Calculated properties

1. amorphous InGaZnO4 with a low mass density of 5.53 g cm⁻³, O atom (bonded to 1 In, 1 Ga and 2 Zn; 2.61 Å from the defect) at an O vacancy holding one H (charge -1; as H on metal; the missing O was bonded to 2 In and 1 Ga; nearest metals In at 1.9 Å, Ga at 1.9 Å, In at 2.1 Å, Zn at 3.9 Å and Zn at 3.9 Å): LAK on r²SCAN geometries (remark: such values missed their lab check; a learned potential made the glass; metals trap two of the electrons, and in HSE06 such forms are almost never as stable as charge +1) C_Q (e²qQ/h) of ¹⁷O 2.17 MHz